Formula, Symmetry, Functional, Magnetic moment [μB per atom]
Sc5NbN4, C2/m, r2SCAN meta-GGA, 0.0
IrBi2, Pnnm, r2SCAN+rVV10, 0.0
Zn3AlO4, I-42m, r2SCAN meta-GGA, 0.0
NaCaTiTaO6, Pc, r2SCAN+rVV10, 0.0
CoIn3, P42/mnm, r2SCAN meta-GGA, 0.0
SrCaMn(PO4)2, P-1, r2SCAN+U, 0.0
Ti6ON, P-31c, r2SCAN meta-GGA, 0.0
Cs3NaS2, Ibam, r2SCAN+rVV10, 0.0